We ran DFT-r2SCAN on Ca6Ag5Ge in Cmmm and found that its absorption of a small sphere in water (400 to 700 nm) is 41 μm²/μm³ and its absorption of a small sphere in water (700 to 1350 nm) is 5.0 μm²/μm³.
We ran DFT-r2SCAN on AgMg$_{3}$Zn$_{2}$ in Cmmm, orthorhombic and found that its absorption of a small sphere in water (400 to 700 nm) is 8.0 μm²/μm³ and its absorption of a small sphere in water (700 to 1350 nm) is 1.6 μm²/μm³.
When Al$_{9}$Hf$_{2}$Li in P4/mmm, tetragonal is calculated with DFT-r2SCAN, the absorption of a small sphere in water (400 to 700 nm) is 10 μm²/μm³ and the absorption of a small sphere in water (700 to 1350 nm) is 4.2 μm²/μm³.
When AsLaTeY in R3m, rhombohedral is calculated with r2SCAN+rVV10, the absorption of a small sphere in water (400 to 700 nm) is 8.4 μm²/μm³ and the absorption of a small sphere in water (700 to 1350 nm) is 17 μm²/μm³.
We ran DFT-r2SCAN on Ga$_{2}$Mg$_{2}$Rh$_{3}$ in C2/m, monoclinic and found that its absorption of a small sphere in water (400 to 700 nm) is 21 μm²/μm³ and its absorption of a small sphere in water (700 to 1350 nm) is 6.4 μm²/μm³.
When As$_{2}$PdSi$_{3}$ in P1, triclinic is calculated with DFT-r2SCAN, the absorption of a small sphere in water (400 to 700 nm) is 8.9 μm²/μm³ and the absorption of a small sphere in water (700 to 1350 nm) is 2.3 μm²/μm³.
When Hf4Zn3In in Pmmm is calculated with DFT-r2SCAN, the absorption of a small sphere in water (400 to 700 nm) is 17 μm²/μm³ and the absorption of a small sphere in water (700 to 1350 nm) is 6.0 μm²/μm³.
When Au$_{2}$BaLaSb$_{2}$ in P6$_{3}$/mmc, hexagonal is calculated with r2SCAN+rVV10, the absorption of a small sphere in water (400 to 700 nm) is 13 μm²/μm³ and the absorption of a small sphere in water (700 to 1350 nm) is 3.8 μm²/μm³.
We ran DFT-r2SCAN on Au$_{7}$ScZn$_{5}$ in Imm2, orthorhombic and found that its absorption of a small sphere in water (400 to 700 nm) is 17 μm²/μm³ and its absorption of a small sphere in water (700 to 1350 nm) is 3.2 μm²/μm³.
When Cu$_{2}$Ga$_{7}$Sc$_{3}$ in R$\bar{3}$m, rhombohedral is calculated with DFT-r2SCAN, the absorption of a small sphere in water (400 to 700 nm) is 9.7 μm²/μm³ and the absorption of a small sphere in water (700 to 1350 nm) is 3.7 μm²/μm³.
We ran DFT-r2SCAN on Sr3PtAu in Cmmm and found that its absorption of a small sphere in water (400 to 700 nm) is 38 μm²/μm³ and its absorption of a small sphere in water (700 to 1350 nm) is 8.3 μm²/μm³.
We ran DFT-r2SCAN on Ca$_{3}$IrN$_{3}$ in P6$_{3}$/m, hexagonal and found that its absorption of a small sphere in water (400 to 700 nm) is 7.5 μm²/μm³ and its absorption of a small sphere in water (700 to 1350 nm) is 7.6 μm²/μm³.
When PtSe$_{2}$ in Cmcm, orthorhombic is calculated with DFT-r2SCAN, the absorption of a small sphere in water (400 to 700 nm) is 12 μm²/μm³ and the absorption of a small sphere in water (700 to 1350 nm) is 1.9 μm²/μm³.
We ran DFT-r2SCAN on La$_{2}$PdSi$_{3}$ in Fmmm, orthorhombic and found that its absorption of a small sphere in water (400 to 700 nm) is 13 μm²/μm³ and its absorption of a small sphere in water (700 to 1350 nm) is 5.5 μm²/μm³.
We ran DFT-r2SCAN on Mg$_{2}$Rh$_{4}$SnZr in P4/mmm, tetragonal and found that its absorption of a small sphere in water (400 to 700 nm) is 15 μm²/μm³ and its absorption of a small sphere in water (700 to 1350 nm) is 4.9 μm²/μm³.
We ran DFT-r2SCAN on Pa3B2C4 in Immm and found that its absorption of a small sphere in water (400 to 700 nm) is 12 μm²/μm³ and its absorption of a small sphere in water (700 to 1350 nm) is 5.9 μm²/μm³.